According to r2SCAN, the complex formed by a H interstitial defect and Be substituting for Ga in α-GaN (net charge 0 e) (remark: such values missed their lab check, which had only other elements) has a ΔEB(Ga 2p) relative to the perfect crystal (initial state, mean of 3 atoms 3.0 Å from the defect centre) of 0.07 eV, a ΔEB(Ga 2p) relative to the perfect crystal (initial state, mean of 3 atoms 3.1 Å from the defect centre) of -0.02 eV and a ΔEB(Ga 2p) relative to the perfect crystal (initial state, mean of 3 atoms 3.4 Å from the defect centre) of 0.01 eV. At the r2SCAN level, the complex formed by a Ga vacancy and S substituting for As in ZB AsGa (net charge -2 e) (remark: such values missed their lab check, which had only other elements; one k-point can split like atoms by about 0.3 eV) shows a ΔEB(Ga 2p) relative to the perfect crystal (initial state, mean of 3 atoms 3.0 Å from the defect centre) of -0.06 eV, a ΔEB(Ga 2p) relative to the perfect crystal (initial state, mean of 6 atoms 4.1 Å from the defect centre) of -0.60 eV and a ΔEB(Ga 2p) relative to the perfect crystal (initial state, mean of 3 atoms 5.0 Å from the defect centre) of -0.62 eV.